Calculated properties

B3LYP-D4/C-PCM run on first intermediate in the aqueous cleavage of the Ti-N bond of TiF3-NH2 (a cluster model of the oxidised surface of a nitride of Ti) by H2O2 (keeping its O-O bond), 3 further explicit waters, etchant at 1 mol/L, a path on which the metal first binds the new group; at this point: with the bond whole and a new group other than water on the metal finished: interatomic distance r(Ti-N) for the bond to the departing group = 2.236 Å
r2SCAN on HSE06 geometries run on C [No. 227], pair made of a substitutional Al atom and a substitutional Be atom (Al_C–Be_C), charge 0, spin 1/2, about Cs symmetry, nucleus: C with 4 C at 1.53 to 1.54 Å, 2.41 Å from the atom with the most spin, mean of 2 alike (remark: in a test radical the isotropic part was over 25% off the all-electron value) finished: isotropic ¹³C hyperfine coupling constant = 18.5 MHz, ¹³C anisotropic hyperfine parameter b (A∥ = a + 2b) = 4.92 MHz
rev-vdW-DF2 run on SiH3CH3 adsorbed on Ni/Si-terminated NiSi(111) precovered with 1.9 acac per nm², 1.54 nm² cell, acac: acetylacetonate finished: sum of net atomic Bader charges over the adsorbate = -0.01 e, adsorption-induced work function shift Δφ = -0.04 eV, highest harmonic wavenumber of the adsorbate = 3025 1/cm
HSE06 run on 4H-SiC [P63mc], C on Si's site next to C on Si's site, 4H polytype, charge +1, spin 1/2, on the quasi-cubic site of Si and the quasi-cubic site of Si, about C1 symmetry, nucleus: Si with 4 C at 1.87 to 1.90 Å, 1.9 Å from the atom with the most spin (remark: the isotropic part lacks core polarization) finished: Fermi-contact hyperfine coupling a for silicon-29 = 34.4 MHz, ²⁹Si dipolar hyperfine coupling T (A∥ = a_iso + 2T) = 0.85 MHz
binary-encounter-Bethe (BEB) theory on G0W0 levels//ωB97X-D3(BJ) run on gaseous NiCl2(NMe3), name: dichloro(trimethylamine)nickel (remark: not checked against measurements) finished: peak electron-impact TICS = 20.6 Å², energy of the electron-impact ionisation cross-section maximum = 81 eV
r2SCAN+rVV10 run on α-cristobalite SiO₂(101) bearing 4.9 single silanols per nm², after substitution of 1.2 OH per nm² by Cl, in-plane supercell area: 1.63 nm2 finished: change in vacuum level on surface modification, aligned to the potential in the slab interior = 0.17 eV
RPBE//r2SCAN+rVV10 run on GaN(101̄0) + 2.0 Cl/nm² (adsorbed on the bare surface), in-plane supercell area: 0.99 nm2 finished: change in vacuum level on surface modification, aligned to the potential in the slab interior = 1.03 eV
TASK run on H interstitial defect in the vicinity of the orthorhombic Hf₀.₅Zr₀.₅O₂(100)/a-Al₂O₃ interface, site in a-Al₂O₃ at 0.1 Å from interface no. 1, bound to 1 O in the +1 state and to 2 Al in the -1 state (remark: one site in one model; a metastable level in HSE06; the H stays a proton, with its electrons on the stack's own atoms; its depth differs with its charge; the same calculation in HSE06 missed its lab check) finished: (0/-1) charge transition level above the VBM of orthorhombic Hf₀.₅Zr₀.₅O₂ = 2.01 eV
ωB97M-V without VV10//ωB97X-D3(BJ) run on gaseous Zr(NHMe)(NMe2)3, name: tris(dimethylamido)(methylamido)zirconium finished: magnitude of the dipole moment = 0.40 D
r2SCAN+rVV10 run on HfAl₂O₅ (amorphous), reaction Hf-O + HCl → Hf-Cl + H-O of one molecule with one Hf-O bond, single representative site, r(Hf–O) = 2.11 Å, 7 O on the attacked Hf, 2 Al + 1 Hf on the leaving O, angles to the bond 100°/101° (remark: this method missed its lab check on reaction energies; a learned potential made the glass; other bonds change too; the search is unsure in glasses with a metal; the molecule falls apart with no barrier; the attacked bond doesn't fully break) finished: ΔG_rxn (25 °C, each gas at 1 bar) = 2.42 eV, ΔG_rxn (400 °C, each gas at 1 bar) = 3.03 eV, ΔG_rxn (900 °C, each gas at 1 bar) = 3.83 eV
ωB97M-V//ωB97X-D3(BJ) run on gas-phase dissociative ionization e⁻ + SeMe(NHtBu) → SeMe⁺ + NHtBu + 2 e⁻ (remark: not checked against measurements) finished: thermodynamic threshold (T = 0 K) = 11.10 eV
HSE06 (relaxed in HSE06) run on H_i defect in amorphous In-Si oxide, cation ratio In:Si = 14:1, realization no. 5 of the 152-atom cell (remark: a learned potential made the glass; not checked against measurements; the RPA puts such levels lower in energy) finished: level depth EC − ε(+1/-1) with each charge at its own most stable site (charge -1 limited to the hydride form) = -1.43 eV, (+1/-1) charge transition level below the conduction band minimum, between the most stable site of each charge state = -1.03 eV
rev-vdW-DF2 on r2SCAN+rVV10 geometries run on amorphous SiO₂ with one OH group per six Si atoms (Si₃₆O₇₅H₆ model), one NO molecule, diffusion bottleneck in a single cell, its center 2.35 Å from the closest atom of the guest-free glass, closest contact d(N–O) = 2.58 Å (remark: not checked against measurements; the glass is a bond-switching model; the search can miss sites where the gas takes an electron or reacts) finished: energy barrier for permeation from the gas phase to the highest saddle point on the most favourable path through the glass = 0.21 eV, migration energy Em (deepest site to the peak of the lowest-barrier path across the glass) = 0.57 eV
HSE06 run on wurtzite AlN, pair made of a Be-for-Al substitution and a Zr-for-Al substitution (Be_Al–Zr_Al), charge +1, spin 1/2, about C1 symmetry, nucleus: N with 4 Al at 1.89 to 1.90 Å, 2.88 Å from the atom with the most spin finished: principal component of A(¹⁴N) with the smallest absolute value = 1.10 MHz, intermediate-magnitude principal value of the ¹⁴N hyperfine tensor = 1.15 MHz, A(¹⁴N) principal value (largest in magnitude) = 9.04 MHz, core-polarization correction to the ¹⁴N Fermi-contact hyperfine coupling = -2.47 MHz
HSE06-D3(BJ)//r2SCAN+rVV10 run on F-terminated m-ZrO₂(1̄11) (18.0 F nm⁻²), reaction Zr* + 4 F* + 3 Hdmae(g) → Zr vacancy + ZrF(dmae)3(g) + 3 HF(g) (dmae = 2-dimethylaminoethoxide) at a top Zr atom (originally bonded to 6 F; already out on the surface, 6.4 Å from its lattice site), rebuilt surface geometry, in-plane cell area 1.33 nm² (remark: r2SCAN+rVV10 missed its lab check on which materials etch; the surface has many rebuilt forms, and lower ones may exist; the surface is metastable, as it has a lower form) finished: ΔE_rxn per atom removed (overall reaction) = 2.64 eV
r2SCAN (VASP) run on Au [No. 225], substitutional La on the Au site at the (111) intrinsic stacking fault (remark: not checked against measurements) finished: E_seg at the site nearest the fault plane, negative for binding = -0.124 eV